Formula & Space group & Case & Theory & Remark & Vacuum work function [eV] \\
\hline
TaRh$_2$ & Pnma, orthorhombic & (001) surface plane, 4.1 Å thin film & DFT-HSE06 & - & 4.29 \\
HfCoSi & Pnma, orthorhombic & (001) surface plane, 10.5 Å thin film & HISS & - & 3.58 \\
AuTe2Cl & Cm & (010) surface plane, 4.0 Å thin film & DFT-r2SCAN & doubtful & 5.66 \\
Y$_2$ZnIn & P4/mmm, tetragonal & (110) surface plane, 10.1 Å thin film & DFT-r2SCAN & - & 3.71 \\
SrAu$_4$ZnIn & - & slab cut parallel to the (100) plane, approx. thickness 7 Å, Ag instead of the outermost Au & HISS & - & 3.91 \\
WPd$_2$ & Immm, orthorhombic & (100) surface plane, 6.9 Å thin film & rMS-RPBEl & - & 4.47 \\
V$_5$RhPt$_4$ & P4/mmm, tetragonal & (101) surface plane, 10.6 Å thin film & DFT-PBEsol & - & 4.56 \\
FePd6Zn5 & C2/m & (100) surface, 6.5 Å film & DFT-HSE06 & - & 4.57 \\